Calculated properties

Q: What does r2SCAN meta-GGA give for Ba2Pt2Sn intermetallic [Immm]?
A: The states at the Fermi level per eV per atom of its element (Ba 5d) is 0.37, the states at the Fermi level per eV per atom of its element (Pt 5d) is 0.29, the states at the Fermi level per eV per atom of its element (Sn 5s) is 0.052 and the states at the Fermi level per eV per atom of its element (Sn 5p) is 0.87.

Task: estimate the r2SCAN meta-GGA result for MnCu5Au4 intermetallic [C2/m].
Answer: states at the Fermi level per eV per atom of its element (Mn 3d) 0.30, states at the Fermi level per eV per atom of its element (Cu 3d) 0.085 and states at the Fermi level per eV per atom of its element (Au 5d) 0.088

Q: What does r2SCAN meta-GGA give for La7Sn3 [C2/m]?
A: The states at the Fermi level per eV per atom of its element (La 5d) is 1.15, the states at the Fermi level per eV per atom of its element (La 4f) is 0.13, the states at the Fermi level per eV per atom of its element (Sn 5s) is 0.016 and the states at the Fermi level per eV per atom of its element (Sn 5p) is 0.25.

Q: What does r2SCAN meta-GGA give for RuCuZn4 intermetallic [Cmmm]?
A: The states at the Fermi level per eV per atom of its element (Ru 4d) is 0.70, the states at the Fermi level per eV per atom of its element (Cu 3d) is 0.061 and the states at the Fermi level per eV per atom of its element (Zn 3d) is 0.011.

Task: estimate the r2SCAN meta-GGA result for the yttrium manganese germanide YMnGe [Pnma].
Answer: states at the Fermi level per eV per atom of its element (Y 4d) 0.60, states at the Fermi level per eV per atom of its element (Mn 3d) 0.60, states at the Fermi level per eV per atom of its element (Ge 4s) 0.011 and states at the Fermi level per eV per atom of its element (Ge 4p) 0.085

Q: What does r2SCAN meta-GGA give for LaIrCuSi2 [I-4m2]?
A: The states at the Fermi level per eV per atom of its element (La 5d) is 0.62, the states at the Fermi level per eV per atom of its element (La 4f) is 0.085, the states at the Fermi level per eV per atom of its element (Ir 5d) is 0.59, the states at the Fermi level per eV per atom of its element (Cu 3d) is 0.16 and the states at the Fermi level per eV per atom of its element (Si 3p) is 0.31.

Q: What does r2SCAN meta-GGA give for the lanthanum iridium oxide LaIrO4 [P21/c]?
A: The states at the Fermi level per eV per atom of its element (La 5d) is 0.032, the states at the Fermi level per eV per atom of its element (La 4f) is 0.016, the states at the Fermi level per eV per atom of its element (Ir 5d) is 0.82 and the states at the Fermi level per eV per atom of its element (O 2p) is 0.15.

Q: What does r2SCAN meta-GGA give for TiBe intermetallic [Pm-3m]?
A: The states at the Fermi level per eV per atom of its element (Ti 3d) is 0.40.

Task: estimate the r2SCAN meta-GGA result for FeIr3 intermetallic [Cmmm].
Answer: states at the Fermi level per eV per atom of its element (Fe 3d) 0.69 and states at the Fermi level per eV per atom of its element (Ir 5d) 0.73

Q: What does r2SCAN meta-GGA give for Ca2Zn3Ga5 intermetallic [P-4m2]?
A: The states at the Fermi level per eV per atom of its element (Ca 3d) is 0.31, the states at the Fermi level per eV per atom of its element (Zn 3d) is 0.010, the states at the Fermi level per eV per atom of its element (Ga 4s) is 0.041 and the states at the Fermi level per eV per atom of its element (Ga 4p) is 0.28.

Q: What does r2SCAN meta-GGA give for B3CCo12Fe4Y4 [P-6m2]?
A: The states at the Fermi level per eV per atom of its element (Y 4d) is 0.34, the states at the Fermi level per eV per atom of its element (Fe 3d) is 0.44, the states at the Fermi level per eV per atom of its element (Co 3d) is 1.17, the states at the Fermi level per eV per atom of its element (B 2p) is 0.18 and the states at the Fermi level per eV per atom of its element (C 2p) is 0.20.

Task: estimate the r2SCAN meta-GGA result for Sr2Au4Zn3In [P-4m2].
Answer: states at the Fermi level per eV per atom of its element (Sr 4d) 0.52, states at the Fermi level per eV per atom of its element (Au 5d) 0.061, states at the Fermi level per eV per atom of its element (Zn 3d) 0.005, states at the Fermi level per eV per atom of its element (In 5s) 0.043 and states at the Fermi level per eV per atom of its element (In 5p) 0.79

Q: What does r2SCAN meta-GGA give for RuPt intermetallic [R-3m]?
A: The states at the Fermi level per eV per atom of its element (Ru 4d) is 0.89 and the states at the Fermi level per eV per atom of its element (Pt 5d) is 0.70.

Q: What does r2SCAN meta-GGA give for shandite-type Co3InS2Sn?
A: The states at the Fermi level per eV per atom of its element (Co 3d) is 0.27, the states at the Fermi level per eV per atom of its element (In 5s) is 0.006, the states at the Fermi level per eV per atom of its element (In 5p) is 0.032, the states at the Fermi level per eV per atom of its element (Sn 5s) is 0.016, the states at the Fermi level per eV per atom of its element (Sn 5p) is 0.018 and the states at the Fermi level per eV per atom of its element (S 3p) is 0.030.

Task: estimate the r2SCAN meta-GGA result for SrLa2Au3 intermetallic [P4/mmm].
Answer: states at the Fermi level per eV per atom of its element (Sr 4d) 0.55, states at the Fermi level per eV per atom of its element (La 5d) 0.98, states at the Fermi level per eV per atom of its element (La 4f) 0.14 and states at the Fermi level per eV per atom of its element (Au 5d) 0.095

Q: What does r2SCAN meta-GGA give for CaCu9Sn4 intermetallic [I4/mcm]?
A: The states at the Fermi level per eV per atom of its element (Ca 3d) is 0.31, the states at the Fermi level per eV per atom of its element (Cu 3d) is 0.054, the states at the Fermi level per eV per atom of its element (Sn 5s) is 0.020 and the states at the Fermi level per eV per atom of its element (Sn 5p) is 0.23.